{"formula": "tetragonal Sn₄La₂RbKO₁₂", "sg": "I4/mmm", "xc": "SevenNet-0 (machine-learned potential)", "remark": "doubtful: the cell and its end members may not have kept one structure", "ΔE_mix vs. P4/mmm RbLaSn₂O₆ and P4/mmm KLaSn₂O₆ [meV/atom]": 0.037}